First-principles data

We ran r2SCAN meta-GGA on Ni3BH2 [Cmcm] and found that its atomic volume is 6.9 Å^3/atom.

When Na2ZnTe2 [Ibam] is calculated with DFT (PBE), the atomic volume is 29.8 Å^3/atom.